DFT results

| Compound | Space group | System | Theory | Remark | Result |
|---|---|---|---|---|---|
| Be3MgS3Se | P3m1, trigonal | - | r2SCAN meta-GGA | - | min. optical phonon freq. at Γ (imag. as negative) 77.44 1/cm |
| vacancy-ordered double perovskite cesium hexaiodotitanate | - | - | MS0 | - | cell volume per atom 45 Å3/atom |
| Rb2CdSnCl6 | R-3, rhombohedral | - | DFT (PBEsol) | - | ΔE_f -1.5 eV/atom |
| Zr3Co | Cmcm, orthorhombic | shear strain of +2.25% between the [010] and [001] directions | r2SCAN meta-GGA | - | min. optical phonon freq. at Γ (imag. as negative) 66.51 1/cm |
| K2TeBr4I2 | I4/m, tetragonal | biaxially strained by +3% in the (001) plane | HSE06 hybrid DFT | - | calculated minimum direct band gap 2.744 eV |
| wolframite-type MgMoO4 | P2/c | - | MACE-MPA-0 (machine-learned potential) | - | min. optical phonon freq. at Γ (imag. as negative) 100.4 1/cm |
| Sr3Sc4O9 | R-3m, rhombohedral | - | SCAN | doubtful: it includes the strain energy of another functional's geometry | ΔE_f -3.6 eV/atom |
| Rb2AuF | R-3m, rhombohedral | - | SCAN | - | calculated E_g 2.4 eV |
| AgSn2Te3 | Immm | +2% uniaxial strain along [010] | HSE06 hybrid DFT | - | cell volume per atom 29 Å3/atom |
| RbAlPH | P6_3mc, hexagonal | biaxially strained by -1.5% in the (0001) plane | DFT (PBEsol) | - | strain energy per atom 3.316 meV/atom; average in-plane normal stress (+ tensile, − compressive) -1.688 GPa |
| Ta3V2W | Cmmm, orthorhombic | using the Ta3Nb2W cell parameters | r2SCAN meta-GGA | - | density of states within about 0.2 eV of the Fermi energy 1.376 states/eV per atom |
| FrInO2 | I-42d | - | DFT-LDA | doubtful: it includes the strain energy of another functional's geometry | ΔE_f -1.7 eV/atom |